DFT results

Compound, System, Method, Remark, ⁷¹Ga quadrupole coupling constant (C_Q) [MHz], Quadrupolar asymmetry
amorphous InGaZnO4 of low density (5.53 g/cm³), "Ga atom (bonded to 5 O; 3.78 Å from the defect) at interstitial H (charge -1; as H on metal; nearest metals Ga at 1.6 Å, Zn at 2.0 Å, Ga at 2.6 Å, Zn at 3.1 Å and In at 3.2 Å)", r2SCAN, such values missed their lab check; a learned potential made the glass; usually not the lowest form at this charge, 9.4, 0.70